Relaxed structures from a DFT study of N on O's site near the interface of amorphous HfO2 on amorphous InGa3Zn2O8

They can include metastable forms and reference structures, such as a clean host or a free molecule. Learned potentials proposed many of the starting structures, and made any amorphous part.

A periodic cell (Ga30Hf40In10NO159Zn20, charge +3, net moment 2 μB), relaxed in r2SCAN:
260
Lattice="11 0 0 0 11 0 0 0 25.96" pbc="T T T"
O 6.355 8.351 0.002
Ga 0.871 4.858 0.22
O 0.635 1.387 0.394
Ga 1.862 9.334 0.562
O 4.399 10.926 0.644
O 4.549 5.705 0.749
O 0.539 8.07 0.847
O 10.32 5.827 0.945
O 3.49 8.432 0.911
Zn 4.889 1.82 0.985
In 9.668 2.421 0.991
O 7.743 9.909 1.352
O 1.892 5.6 1.644
O 7.237 5.825 1.709
Zn 7.348 0.793 1.801
Zn 7.141 7.93 1.787
In 9.839 9.755 1.82
O 1.097 10.383 1.901
Zn 5.777 4.542 2.046
Ga 1.453 1.326 2.113
O 3.245 1.962 2.088
Ga 4.596 9.77 2.116
O 6.267 2.614 2.177
Zn 2.767 3.845 2.285
Ga 0.544 6.808 2.296
O 9.424 0.836 2.379
O 0.868 3.176 2.447
O 9.071 7.704 2.365
O 8.926 3.676 2.487
In 3.527 6.803 2.453
Ga 8.952 5.551 2.563
O 5.35 8.085 2.814
O 5.824 0.052 3.007
O 1.753 7.871 3.207
O 4.202 4.771 3.291
O 3.404 10.175 3.463
Zn 7.608 2.879 3.639
O 10.655 5.788 3.561
Zn 4.095 1.035 3.708
Ga 1.544 9.717 3.675
O 10.338 9.604 3.943
O 1.203 0.785 4
Ga 0.404 4.145 3.967
O 8.231 5.924 4.346
In 10.106 0.77 4.398
In 9.08 7.89 4.502
Ga 6.746 10.644 4.539
O 3.747 6.922 4.683
Ga 5.584 7.829 4.684
O 7.165 8.894 4.735
O 8.024 1.006 4.778
O 10.338 2.956 4.906
O 1.835 4.656 5.106
Ga 3.659 5.028 5.069
O 3.618 2.136 5.167
O 6.844 3.373 5.35
O 1.714 9.429 5.523
Ga 7.333 5.125 5.724
O 6.029 6.412 5.758
Ga 2.892 8.101 5.816
O 5.775 0.418 5.927
In 1.893 1.292 5.965
Zn 4.97 2.796 6.33
O 4.66 8.763 6.273
O 10.807 0.219 6.406
Ga 7.365 1.571 6.489
O 9.721 7.871 6.471
Zn 0.121 9.18 6.586
Ga 10.348 3.413 6.673
O 4.226 4.539 6.755
Zn 1.617 5.23 7.022
Ga 4.715 10.453 7.085
O 10.69 5.118 7.162
O 2.134 7.22 7.209
O 3.018 0.123 7.34
O 0.941 2.632 7.265
O 8.94 2.405 7.352
Zn 5.729 7.268 7.415
O 8.052 10.86 7.448
O 8.034 5.268 7.458
Ga 9.481 6.45 7.6
Ga 9.675 0.629 7.764
O 6.294 2.373 7.76
O 0.549 9.431 8.515
O 7.11 7.91 8.572
Ga 4.236 4.514 8.726
Ga 7.282 9.71 8.686
O 5.574 10.497 8.747
O 2.398 5.093 8.805
O 4.572 6.609 8.819
Ga 2.124 10.364 8.767
Ga 2.884 7.263 8.905
Zn 0.688 2.133 9.048
In 7.63 3.611 8.953
O 3.938 2.701 9.119
Zn 5.471 1.476 9.327
O 10.006 7.014 9.328
O 3.354 9.123 9.344
O 10.024 1.09 9.469
O 5.96 4.65 9.583
O 1.72 0.679 9.946
Ga 0.289 8.248 9.894
O 8.294 10.051 10.249
O 9.098 4.162 10.331
In 6.185 6.638 10.251
O 1.689 7.076 10.302
O 7.171 1.949 10.504
Ga 1.577 5.087 10.507
O 0.949 3.228 10.554
Ga 8.632 0.844 10.679
Ga 4.488 9.876 10.682
Ga 9.454 5.907 10.758
In 2.95 2.223 10.898
O 4.586 0.736 11.03
O 5.997 8.802 11.153
O 3.16 4.396 11.264
O 8.053 6.946 11.297
O 0.508 9.234 11.469
Zn 0.636 0.175 11.569
O 0.052 5.496 11.627
Ga 7.858 8.781 11.553
In 10.373 3.23 11.941
O 9.841 1.097 12.136
O 5.208 6.437 12.054
Zn 5.78 1.935 12.192
O 3.489 9.206 12.184
O 2.096 1.065 12.616
Ga 3.88 5.356 12.582
Ga 1.459 8.193 12.7
Zn 5.113 8.178 12.886
N 6.937 0.516 13.049
O 2.372 6.563 13.034
O 8.598 9.218 13.105
O 6.128 10.593 13.183
O 4.529 2.954 13.324
O 1.23 3.688 13.349
O 9.466 4.329 13.448
Zn 3.091 10.46 13.537
Zn 8.958 0.041 13.609
O 10.89 7.448 13.553
Hf 0.277 5.482 13.803
Hf 2.549 2.381 14.141
O 4.313 5.458 14.398
O 2.147 8.765 14.447
Zn 9.332 8.066 14.463
O 5.009 8.19 14.838
O 3.515 0.586 14.971
Hf 3.219 7.06 14.977
O 6.841 2.646 15.147
O 0.537 10.64 15.083
Hf 5.285 3.922 15.274
Hf 8.597 4.149 15.34
O 9.302 2.278 15.432
O 1.648 5.746 15.366
O 10.027 5.616 15.51
O 8.897 10.839 15.499
O 1.21 2.123 15.631
O 6.886 5.256 15.634
O 3.44 3.214 15.82
O 6.086 10.723 15.76
O 8.106 8.039 15.956
Hf 10.63 0.99 16.249
Hf 7.585 1.122 16.262
Hf 1.254 9.341 16.348
Hf 6.274 8.769 16.352
Hf 4.351 0.331 16.739
O 10.874 7.854 16.662
O 2.782 7.807 16.792
Hf 0.447 5.883 16.978
O 0.026 3.871 17.139
Hf 1.951 3.044 17.285
O 5.378 4.025 17.308
O 8.392 4.112 17.455
O 5.571 7.191 17.544
O 10.612 10.211 17.494
O 2.545 10.448 17.54
O 6.006 1.262 17.704
Hf 9.165 8.459 17.726
Hf 6.827 5.506 17.799
O 9.054 1.387 17.875
O 4.99 9.69 17.868
O 2.169 4.969 17.957
O 7.627 9.797 17.964
O 3.458 1.832 18.108
O 0.598 1.62 18.18
Hf 3.778 7.998 18.539
O 8.303 6.806 18.591
Hf 9.907 3.262 18.685
O 10.804 5.906 18.908
Hf 5.312 2.86 18.972
O 1.754 7.674 19.176
Hf 10.111 0.103 19.274
Hf 2.806 0.354 19.507
Hf 6.561 10.974 19.451
O 6.206 4.701 19.59
O 10.074 8.708 19.556
O 3.877 6.337 19.654
O 7.001 2.092 19.878
Hf 1.726 5.646 19.866
O 4.739 0.914 20.087
O 0.768 3.794 20.087
O 8.926 4.354 20.087
O 3.482 9.46 20.07
O 0.935 10.672 20.103
O 8.385 10.821 20.319
O 9.999 1.863 20.363
Hf 9.434 6.332 20.394
O 4.165 3.431 20.513
Hf 0.883 8.712 20.672
O 6.208 9.718 21.028
O 2.366 1.605 21.098
Hf 7.612 3.368 21.337
Hf 4.687 5.305 21.263
O 0.311 6.754 21.312
O 8.147 7.621 21.341
Hf 0.565 2.349 21.486
O 2.598 5.566 21.715
Hf 4.415 9.03 21.937
Hf 8.192 9.562 21.913
O 5.311 7.168 22.039
O 10.339 9.497 22.005
Hf 4.206 2.024 22.103
O 6.551 4.878 22.102
O 2.344 8.391 22.137
O 9.03 5.476 22.321
O 6.202 2.161 22.507
O 4.184 10.958 22.537
O 8.697 2.788 22.944
Hf 7.257 6.633 22.947
O 4.181 3.986 22.958
O 0.473 3.514 23.096
Hf 1.67 6.715 23.114
O 0.468 0.954 23.234
O 7.277 8.643 23.546
O 8.729 10.737 23.556
Hf 10.739 10.173 23.829
Hf 9.646 4.377 23.896
O 0.387 8.197 23.991
O 4.314 8.916 24.049
O 3.189 1.726 24.054
Hf 7.12 2.141 24.389
O 3.159 6.344 24.402
O 0.344 5.775 24.502
O 5.854 5.936 24.511
O 6.087 0.273 24.618
O 8.602 6.393 24.631
Hf 3.94 10.853 24.584
Hf 1.277 2.209 24.66
Hf 4.18 4.466 24.857
O 1.925 10.293 24.965
O 8.097 3.814 25.15
Hf 7.527 9.962 25.199
O 5.466 2.968 25.4
Hf 10.229 7.336 25.4
Hf 4.697 7.443 25.381
O 10.707 3.5 25.515
O 9.631 9.369 25.531
O 2.364 3.821 25.565
Zn 7.278 5.42 25.817
O 8.176 1.174 25.886

A periodic cell (Ga30Hf40In10NO159Zn20, charge +1), relaxed in r2SCAN:
260
Lattice="11 0 0 0 11 0 0 0 25.96" pbc="T T T"
O 6.379 8.351 0.015
Ga 0.866 4.893 0.216
O 0.626 1.417 0.417
Ga 1.859 9.348 0.582
O 4.385 10.957 0.638
O 0.645 7.987 0.743
O 4.544 5.733 0.75
O 10.29 5.839 0.936
O 3.503 8.466 0.916
Zn 4.855 1.858 0.994
In 9.673 2.446 1.016
O 7.702 9.974 1.355
O 1.878 5.6 1.651
O 7.23 5.862 1.719
Zn 7.307 0.86 1.78
Zn 7.147 7.971 1.832
In 9.794 9.854 1.857
O 1.026 10.384 1.893
O 3.211 1.986 2.082
O 6.277 2.631 2.124
Ga 4.581 9.795 2.115
Ga 1.419 1.348 2.154
Zn 5.787 4.567 2.154
Ga 0.521 6.829 2.273
O 9.126 7.794 2.313
O 9.377 0.906 2.445
Zn 2.733 3.861 2.352
O 0.839 3.193 2.5
O 8.913 3.704 2.479
In 3.501 6.831 2.472
Ga 8.949 5.568 2.564
O 5.333 8.123 2.819
O 5.784 0.095 3.003
O 1.708 7.913 3.166
O 4.163 4.811 3.307
O 3.345 10.204 3.413
O 10.645 5.809 3.544
Zn 7.645 2.853 3.646
Zn 4.04 1.031 3.719
Ga 1.488 9.742 3.695
O 1.177 0.813 4.024
Ga 0.387 4.183 4.026
O 10.328 9.684 3.963
O 8.223 6.036 4.288
In 10.09 0.831 4.506
In 9.121 7.946 4.496
Ga 6.752 10.686 4.503
O 7.189 8.937 4.643
O 3.697 6.968 4.669
Ga 5.57 7.911 4.705
O 8.003 1.056 4.859
O 10.292 3.026 4.963
O 3.595 2.151 5.149
O 6.642 3.587 5.058
Ga 3.633 5.093 5.112
O 1.802 4.724 5.151
O 1.708 9.444 5.521
Ga 7.295 5.181 5.616
O 5.989 6.459 5.701
Ga 2.899 8.14 5.85
O 5.788 0.362 5.925
In 1.891 1.351 6.027
Zn 5.088 2.842 6.136
O 4.665 8.783 6.26
O 9.857 7.861 6.401
O 10.829 0.273 6.496
Zn 0.141 9.238 6.645
Ga 7.386 1.279 6.699
O 4.273 4.534 6.727
Ga 10.294 3.486 6.753
Zn 1.471 5.332 7.085
Ga 4.724 10.448 7.117
O 2.161 7.249 7.237
O 3.025 0.126 7.334
O 0.938 2.729 7.287
O 10.551 5.209 7.255
O 8.971 2.35 7.405
O 7.963 5.232 7.353
Zn 5.884 7.151 7.457
O 8.155 10.762 7.542
O 6.287 2.405 7.609
Ga 9.227 6.647 7.65
Ga 9.735 0.609 7.964
O 7.552 7.815 8.123
O 0.601 9.468 8.557
Ga 4.245 4.483 8.661
O 5.672 10.557 8.693
O 2.419 5.076 8.784
O 4.634 6.584 8.789
Ga 7.308 9.527 8.807
Ga 2.192 10.383 8.812
In 7.682 3.595 8.85
Ga 2.964 7.299 8.908
Zn 0.737 2.153 9.064
O 3.969 2.697 9.135
O 3.437 9.137 9.307
Zn 5.558 1.553 9.374
O 10.015 7.078 9.361
O 10.132 1.074 9.647
O 5.982 4.603 9.558
Ga 0.332 8.261 9.909
O 1.793 0.716 9.954
O 7.355 1.916 10.096
O 8.489 9.944 10.228
O 9.096 4.247 10.286
In 6.183 6.498 10.345
O 1.731 7.063 10.267
O 6.175 8.625 10.321
Ga 1.623 5.092 10.498
O 1.014 3.253 10.589
Ga 4.72 9.851 10.61
Ga 9.479 5.968 10.768
Ga 8.429 0.716 10.928
In 3.027 2.223 10.932
O 4.629 0.734 11.035
O 3.25 4.475 11.283
Zn 0.496 0.237 11.44
O 8.035 6.918 11.358
O 0.598 9.246 11.484
O 0.071 5.498 11.643
Ga 7.845 8.804 11.582
In 10.256 3.187 11.768
O 3.774 9.256 12.147
O 9.861 1.142 12.208
O 5.247 6.693 12.17
O 6.48 9.999 12.323
Ga 3.866 5.592 12.523
N 7.184 0.322 12.567
O 2.069 1.041 12.608
Zn 5.647 1.438 12.671
Ga 1.263 8.173 12.814
O 2.347 6.632 13.035
O 8.921 9.103 13.03
Zn 5.283 8.458 13.068
O 1.336 3.698 13.386
O 9.473 4.231 13.43
Zn 3.028 10.444 13.383
O 4.478 2.72 13.488
Zn 8.771 10.921 13.643
O 10.857 7.332 13.662
Hf 0.254 5.356 13.79
Hf 2.493 2.293 14.166
O 4.247 5.393 14.357
O 2.135 8.768 14.438
Zn 9.274 7.99 14.497
O 3.411 0.427 14.985
Hf 3.194 7.042 14.965
O 4.986 8.143 14.959
O 6.8 2.614 15.112
O 0.517 10.609 15.115
Hf 5.203 3.864 15.255
Hf 8.536 4.099 15.287
O 1.627 5.735 15.379
O 9.253 2.252 15.499
O 9.989 5.522 15.522
O 6.836 5.216 15.611
O 8.856 10.789 15.556
O 1.143 2.114 15.682
O 6.037 10.723 15.697
O 3.426 3.079 15.897
O 8.069 7.993 15.998
Hf 7.538 1.101 16.249
Hf 10.578 0.929 16.255
Hf 6.258 8.788 16.41
Hf 1.254 9.321 16.363
Hf 4.286 0.337 16.723
O 10.851 7.834 16.66
O 2.768 7.795 16.796
Hf 0.409 5.853 16.962
O 10.984 3.864 17.22
Hf 1.897 3.007 17.336
O 5.342 4.021 17.306
O 8.324 4.055 17.434
O 10.598 10.177 17.525
O 5.569 7.199 17.598
O 2.516 10.435 17.587
O 5.981 1.253 17.703
Hf 9.158 8.448 17.732
Hf 6.8 5.492 17.764
O 8.979 1.315 17.91
O 4.952 9.709 17.852
O 2.147 4.952 17.952
O 7.586 9.764 17.987
O 0.502 1.592 18.196
O 3.417 1.808 18.17
Hf 3.77 7.999 18.541
Hf 9.796 3.169 18.644
O 8.307 6.776 18.589
O 10.837 5.982 18.919
Hf 5.308 2.866 18.975
O 1.77 7.712 19.214
Hf 10.132 0.078 19.306
Hf 6.577 0.001 19.461
Hf 2.845 0.319 19.553
O 6.199 4.707 19.578
O 3.859 6.318 19.64
O 10.049 8.714 19.578
O 7.02 2.122 19.874
Hf 1.724 5.652 19.854
O 4.77 0.929 20.119
O 0.807 3.804 20.111
O 8.938 4.337 20.058
O 3.557 9.449 20.088
O 0.964 10.648 20.114
O 8.386 10.828 20.333
O 10.001 1.849 20.392
Hf 9.429 6.315 20.375
O 4.163 3.436 20.521
Hf 0.85 8.697 20.705
O 6.223 9.735 21.045
O 2.372 1.594 21.116
Hf 4.666 5.312 21.261
O 0.289 6.754 21.341
Hf 7.623 3.396 21.356
O 8.168 7.616 21.357
Hf 0.573 2.373 21.484
O 2.591 5.595 21.721
Hf 8.19 9.562 21.921
O 5.313 7.174 22.029
Hf 4.434 9.038 21.955
O 10.333 9.55 22
Hf 4.207 2.039 22.119
O 6.525 4.884 22.101
O 2.34 8.414 22.15
O 8.988 5.423 22.292
O 6.206 2.179 22.508
O 4.189 10.97 22.547
Hf 7.249 6.631 22.946
O 8.687 2.792 22.968
O 4.166 4.002 22.966
O 0.461 3.526 23.105
Hf 1.665 6.733 23.127
O 0.462 0.97 23.252
O 7.27 8.644 23.552
O 8.722 10.733 23.568
Hf 10.73 10.196 23.842
Hf 9.633 4.397 23.913
O 0.334 8.212 23.958
O 3.174 1.733 24.059
O 4.321 8.929 24.066
Hf 7.114 2.159 24.401
O 3.161 6.375 24.407
O 0.331 5.796 24.501
O 5.853 5.953 24.51
O 6.087 0.286 24.626
O 8.604 6.384 24.607
Hf 3.922 10.864 24.595
Hf 1.266 2.23 24.673
Hf 4.175 4.492 24.87
O 1.914 10.302 24.974
O 8.077 3.839 25.157
Hf 7.52 9.979 25.207
O 5.446 2.981 25.382
Hf 10.211 7.37 25.411
Hf 4.705 7.458 25.41
O 10.699 3.522 25.523
O 2.35 3.851 25.542
O 9.639 9.401 25.568
Zn 7.263 5.442 25.835
O 8.2 1.197 25.872

A periodic cell (Ga30Hf40In10NO159Zn20, charge +4, net moment 1 μB), relaxed in r2SCAN:
260
Lattice="11 0 0 0 11 0 0 0 25.96" pbc="T T T"
O 6.292 8.384 0.027
Ga 0.848 4.87 0.191
O 0.623 1.387 0.405
Ga 1.848 9.345 0.552
O 4.394 10.921 0.62
O 4.536 5.711 0.726
O 0.52 8.083 0.849
Zn 4.887 1.817 0.947
O 10.302 5.83 0.945
O 3.473 8.433 0.893
In 9.685 2.402 1.01
O 7.746 9.907 1.37
O 1.877 5.59 1.616
O 7.231 5.819 1.714
Zn 7.346 0.801 1.796
Zn 7.137 7.919 1.78
In 9.848 9.747 1.837
O 1.104 10.374 1.924
Zn 5.764 4.533 2.035
Ga 1.465 1.304 2.118
O 3.247 1.954 2.059
Ga 4.597 9.754 2.083
O 6.25 2.604 2.176
Zn 2.755 3.836 2.214
Ga 0.55 6.806 2.285
O 9.433 0.822 2.401
In 3.531 6.782 2.431
O 9.078 7.711 2.355
O 0.87 3.144 2.463
O 8.929 3.665 2.49
Ga 8.969 5.541 2.535
O 5.339 8.068 2.808
O 5.842 0.038 2.992
O 1.779 7.852 3.184
O 4.18 4.74 3.268
O 3.433 10.178 3.452
Zn 7.605 2.869 3.629
O 10.68 5.774 3.554
Zn 4.138 1.044 3.653
Ga 1.603 9.684 3.692
O 1.246 0.756 4.027
Ga 0.434 4.139 3.969
O 10.352 9.592 3.982
O 8.266 5.935 4.317
In 10.148 0.761 4.409
In 9.1 7.883 4.497
Ga 6.78 10.614 4.501
O 3.75 6.862 4.687
Ga 5.576 7.796 4.664
O 7.172 8.86 4.733
O 8.064 0.975 4.81
O 10.37 2.95 4.926
O 3.706 2.126 5.14
Ga 3.645 4.97 5.054
O 1.833 4.59 5.163
O 6.855 3.401 5.319
O 1.755 9.314 5.541
Ga 7.371 5.132 5.669
O 6.044 6.382 5.745
O 5.849 0.354 5.938
In 1.989 1.293 5.95
Ga 2.9 7.973 5.887
Zn 5.093 2.801 6.253
O 4.676 8.705 6.273
O 10.902 0.219 6.423
Ga 7.428 1.408 6.549
O 9.774 7.814 6.47
Zn 0.13 9.17 6.552
Ga 10.465 3.383 6.68
O 4.171 4.462 6.785
Ga 4.763 10.399 7.07
Zn 1.773 5.028 7.195
O 3.074 0.079 7.312
O 1.085 2.647 7.282
O 2.238 7.03 7.29
O 9.054 2.368 7.386
O 10.802 5.03 7.358
O 8.112 5.26 7.407
Zn 5.783 7.307 7.37
O 8.179 10.824 7.497
Ga 9.597 6.407 7.613
O 6.374 2.35 7.734
Ga 9.808 0.596 7.811
O 0.598 9.35 8.499
O 7.161 7.896 8.57
Ga 4.393 4.49 8.735
Ga 7.352 9.692 8.717
Ga 2.192 10.258 8.71
O 5.657 10.461 8.705
In 7.795 3.61 8.76
O 4.712 6.48 8.755
Ga 2.978 7.108 9.001
Zn 0.826 2.154 9.072
O 2.584 5.017 9.088
O 4.139 2.726 9.219
O 3.438 9.008 9.271
Zn 5.634 1.43 9.397
O 9.968 6.971 9.381
O 10.197 1.012 9.516
O 6.17 4.581 9.79
O 1.837 0.62 9.87
Ga 0.327 8.165 9.877
In 6.285 6.721 10.206
O 7.423 1.968 10.333
O 1.699 7.008 10.338
O 8.329 10.036 10.294
O 0.928 3.217 10.607
O 8.805 4.202 10.607
Ga 4.489 9.844 10.637
Ga 8.781 0.788 10.703
Ga 1.684 5.011 10.774
O 4.663 0.638 10.943
In 3.098 2.075 10.884
Ga 9.425 5.941 10.871
O 6.021 8.829 11.213
Zn 0.685 0.155 11.433
O 8.046 7.016 11.425
O 0.375 9.217 11.442
Zn 6.931 3.544 11.501
O 0.008 5.447 11.679
O 4.845 6.499 11.675
Ga 7.851 8.868 11.675
O 3.051 4.045 11.85
In 10.336 3.2 12.026
O 3.44 9.25 12.102
O 9.911 1.042 12.192
Ga 4.464 4.981 12.524
O 2.103 1.048 12.552
Zn 4.899 8.092 12.741
O 6.899 0.899 12.841
Ga 1.138 8.214 12.794
N 5.855 0.45 13.05
O 5.791 3.777 12.985
O 2.006 6.587 13.079
O 8.441 9.419 13.255
O 0.874 3.584 13.479
O 9.303 4.365 13.472
Zn 3.129 10.447 13.496
O 10.571 7.465 13.582
Hf 0.153 5.508 13.845
Zn 9.579 10.885 13.861
Hf 2.312 2.363 14.098
O 4.321 5.545 14.308
O 1.996 8.833 14.389
Zn 9.063 8.067 14.524
O 4.813 8.197 14.669
Hf 3.023 6.969 14.821
O 3.489 0.638 14.9
O 0.352 10.719 15
Hf 5.425 4.019 15.201
O 6.858 2.617 15.326
O 9.314 2.203 15.424
Hf 8.609 4.101 15.416
O 1.585 5.605 15.387
O 3.475 3.288 15.469
O 6.942 5.319 15.62
O 9.982 5.64 15.573
O 1.223 2.09 15.655
O 6.081 10.697 15.695
O 8.921 10.748 15.695
O 7.904 8.094 16.035
Hf 6.009 8.676 16.17
Hf 1.174 9.389 16.28
Hf 7.6 1.032 16.366
Hf 10.65 1.085 16.41
O 10.765 7.931 16.646
Hf 4.34 0.356 16.674
O 2.613 7.79 16.677
Hf 0.413 5.976 17.011
O 0.056 3.867 17.113
Hf 2.043 3.194 17.167
O 5.327 4.093 17.233
O 5.413 7.16 17.444
O 2.509 10.485 17.41
O 8.392 4.21 17.508
O 10.674 10.304 17.582
O 5.97 1.243 17.718
Hf 9.085 8.631 17.7
O 4.92 9.634 17.724
Hf 6.804 5.597 17.799
O 9.18 1.548 17.921
O 3.503 1.933 17.927
O 2.142 5.04 18.001
O 0.944 1.722 18.247
O 7.838 10.206 18.16
Hf 3.612 8.049 18.452
O 8.221 6.956 18.566
Hf 9.965 3.505 18.793
Hf 5.24 2.937 18.898
O 10.657 5.773 18.881
O 1.57 7.672 19.05
Hf 9.851 0.159 19.339
Hf 2.555 0.544 19.356
O 6.069 4.826 19.53
Hf 6.466 0.104 19.55
O 9.963 8.731 19.565
O 3.771 6.498 19.693
O 6.896 2.179 19.857
Hf 1.647 5.694 19.913
O 4.582 0.972 20.006
O 3.205 9.538 19.972
O 8.779 4.488 20.113
O 0.741 10.799 20.113
O 0.67 3.884 20.207
O 9.916 1.981 20.33
Hf 9.357 6.453 20.401
O 4.096 3.489 20.453
O 8.247 0.027 20.565
Hf 0.865 8.812 20.592
O 6.097 9.719 20.994
O 2.285 1.674 21.078
Hf 4.652 5.364 21.222
O 0.269 6.825 21.246
Hf 7.567 3.377 21.346
O 8.024 7.661 21.335
Hf 0.477 2.336 21.525
O 2.548 5.602 21.721
Hf 4.298 9.059 21.865
Hf 4.139 2.053 22.042
O 10.267 9.493 22.003
Hf 8.117 9.581 21.963
O 6.525 4.915 22.058
O 5.238 7.203 22.05
O 2.255 8.434 22.101
O 9.028 5.575 22.355
O 6.154 2.176 22.487
O 4.128 10.982 22.493
O 8.683 2.807 22.918
O 4.157 4.015 22.914
Hf 7.208 6.652 22.963
O 0.444 3.516 23.121
Hf 1.616 6.755 23.107
O 0.421 0.958 23.233
O 7.239 8.655 23.585
O 8.692 10.755 23.591
Hf 10.693 10.174 23.824
Hf 9.616 4.404 23.893
O 3.155 1.746 24.018
O 0.347 8.212 23.998
O 4.266 8.937 23.993
Hf 7.093 2.145 24.372
O 3.101 6.364 24.393
O 0.301 5.791 24.494
O 5.812 5.951 24.493
Hf 3.922 10.874 24.548
O 6.064 0.284 24.599
Hf 1.253 2.21 24.663
O 8.55 6.429 24.667
Hf 4.15 4.478 24.819
O 1.908 10.315 24.962
O 8.043 3.841 25.101
Hf 7.498 9.976 25.231
Hf 4.654 7.472 25.339
O 5.435 2.979 25.373
Hf 10.189 7.351 25.413
O 10.672 3.507 25.518
O 9.605 9.38 25.539
O 2.341 3.824 25.552
Zn 7.229 5.427 25.817
O 8.143 1.2 25.9
